Simulation summary

When the band of the antisymmetric stretch of H bonded to B and Ge (mixed with the symmetric stretch of H bonded to B and Ge; one mode per cell) at the reacting site after the step B2H6(g) → BH3* + BH3(g) (at the two atoms of one dimer (bare Ge and bare Ge)) on otherwise H-covered Si(001)-2×1, with its top layer of Ge (in-plane cell area of 2.4 nm²) is calculated with r2SCAN+rVV10 (remark: not checked against measurements; this method's intensities are noisy on Si and Ge, and weak ones by twofold or more; the product may have lower forms), the IR intensity per cell with the field normal to the surface is 8.5 km/mol. We ran r2SCAN+rVV10 on the band of the bend of OH bonded to Si (the 3rd highest in wavenumber of 3 such; 3 modes per cell) at the reacting site before the step Hf-O-H* + HfCl4 → Hf-O-HfCl3* + HCl (earlier: HfCl4 binds at O-H and loses Cl as HCl, then H2O replaces the grafted group's Cl with OH, releasing HCl (three times)) on Q³ α-cristobalite SiO₂(101) surface (4.9 SiOH nm⁻²) (in-plane cell area of 1.6 nm²) (remark: not checked against measurements; less sure, as it couples to atoms that were held) and found that its IR intensity per cell with the field normal to the surface is 45 km/mol. We ran DFT (PBEsol) on the band of the antisymmetric C-H stretch of CH3 bonded to Si (4 modes per cell) at the reacting site after the step N-H* + SiMe3Cl → N-SiMe2Cl* + CH4 on β-Si3N4(0001) with 6.0 NH2 and 6.0 NH per nm² (1.5 nm² cell) (remark: not checked against measurements; the product may have lower forms; rough, from few k-points) and found that its infrared intensity per cell, sum of the two in-plane polarizations is 13 km/mol. When the band of the antisymmetric Hf-O stretch of O bonded to two Al and Hf (mixed with the skeletal bend at Al bonded to six O; one mode per cell) at the reacting site after the step O-H* + O-HfCl3* → (O)2HfCl2* + HCl (earlier: HfCl4 binds at O-H and loses Cl as HCl) on hydroxylated α-Al₂O₃(0001) with a bridging OH density of 15.3 nm⁻² (in-plane cell area of 1.4 nm²) is calculated with DFT (PBEsol) (remark: not checked against measurements; the product may have lower forms; less sure, as it couples to atoms that were held; rough, from few k-points), the infrared intensity per cell, sum of the two in-plane polarizations is 1200 km/mol. When the band of the symmetric N-H stretch of weakly hydrogen-bonded NH2 bonded to Al (6 modes per cell) at the reacting site before the step N-H* + MoO2Cl2 → N-MoO2Cl* + HCl on AlN(10-10) with 1 ML NH₂ atop surface Al and 1 ML H atop surface N (one per site) (in-plane cell area of 0.9 nm²) is calculated with rev-vdW-DF2 (remark: not checked against measurements), the IR intensity per cell with the field normal to the surface is 1.1 km/mol. When the band of the Ge-O stretch of OH bonded to Ge (2 modes per cell) at the reacting site before the step O-H* + HfCl4 → O-HfCl3* + HCl on dimerized Ge(100)-(2×1) slab with one Ge–OH and one Ge–H bond per dimer (all Ge–OH on the same side of the row) (in-plane cell area of 1.3 nm²) is calculated with DFT (PBEsol) (remark: not checked against measurements), the IR intensity per cell with the field normal to the surface is 56 km/mol.